DFT results

When ZnMo4Ta5 (P4/mmm) is calculated with DFT-r2SCAN, the average volume of tantalum atoms by Bader partitioning is 15.7 Å3, the average volume of molybdenum atoms by Bader partitioning is 17.8 Å3 and the average volume of zinc atoms by Bader partitioning is 15.1 Å3.

We ran DFT-r2SCAN on SrCaZn2Ge2 (P-3m1) and found that its average volume of strontium atoms by Bader partitioning is 20.0 Å3, its average volume of calcium atoms by Bader partitioning is 14.4 Å3, its average volume of zinc atoms by Bader partitioning is 20.2 Å3 and its average volume of germanium atoms by Bader partitioning is 31.5 Å3.

We ran r²SCAN+rVV10 on SnPtF6 (C2/m) and found that its average volume of platinum atoms by Bader partitioning is 21.1 Å3, its average volume of tin atoms by Bader partitioning is 9.5 Å3 and its average volume of fluorine atoms by Bader partitioning is 13.8 Å3.

We ran r²SCAN+rVV10 on C9H24Cl2N2O (P-1) and found that its average volume of carbon atoms by Bader partitioning is 8.4 Å3, its average volume of hydrogen atoms by Bader partitioning is 5.8 Å3, its average volume of oxygen atoms by Bader partitioning is 16.6 Å3, its average volume of nitrogen atoms by Bader partitioning is 10.3 Å3 and its average volume of chlorine atoms by Bader partitioning is 35.6 Å3.

We ran r²SCAN+rVV10 on ordered Cs0.25Na0.75I (Cmmm) and found that its average volume of cesium atoms by Bader partitioning is 37.8 Å3, its average volume of sodium atoms by Bader partitioning is 11.2 Å3 and its average volume of iodine atoms by Bader partitioning is 59.8 Å3.

We ran DFT-r2SCAN on Mo6InS8 (R-3) and found that its average volume of indium atoms by Bader partitioning is 19.7 Å3, its average volume of molybdenum atoms by Bader partitioning is 13.2 Å3 and its average volume of sulfur atoms by Bader partitioning is 22.5 Å3.

We ran r²SCAN+rVV10 on Ca4SbTe3 (Pm-3m) and found that its average volume of calcium atoms by Bader partitioning is 14.8 Å3, its average volume of antimony atoms by Bader partitioning is 50.2 Å3 and its average volume of tellurium atoms by Bader partitioning is 48.7 Å3.

When LuHCl (R-3m) is calculated with r²SCAN+rVV10, the average volume of lutetium atoms by Bader partitioning is 14.7 Å3, the average volume of hydrogen atoms by Bader partitioning is 8.2 Å3 and the average volume of chlorine atoms by Bader partitioning is 27.5 Å3.

We ran r²SCAN+rVV10 on C12H10N2O (Pc) and found that its average volume of carbon atoms by Bader partitioning is 10.1 Å3, its average volume of hydrogen atoms by Bader partitioning is 5.8 Å3, its average volume of oxygen atoms by Bader partitioning is 18.3 Å3 and its average volume of nitrogen atoms by Bader partitioning is 14.9 Å3.

When Ti8C2N (C2/m) is calculated with DFT-r2SCAN, the average volume of titanium atoms by Bader partitioning is 14.0 Å3, the average volume of carbon atoms by Bader partitioning is 14.3 Å3 and the average volume of nitrogen atoms by Bader partitioning is 11.9 Å3.

When Rh5Mg2SiP2 (P4/mbm) is calculated with DFT-r2SCAN, the average volume of magnesium atoms by Bader partitioning is 5.4 Å3, the average volume of rhodium atoms by Bader partitioning is 18.0 Å3, the average volume of silicon atoms by Bader partitioning is 13.5 Å3 and the average volume of phosphorus atoms by Bader partitioning is 13.5 Å3.

When IrMgLa2Ca (P4/mmm) is calculated with DFT-r2SCAN, the average volume of calcium atoms by Bader partitioning is 30.6 Å3, the average volume of lanthanum atoms by Bader partitioning is 34.2 Å3, the average volume of magnesium atoms by Bader partitioning is 16.0 Å3 and the average volume of iridium atoms by Bader partitioning is 51.4 Å3.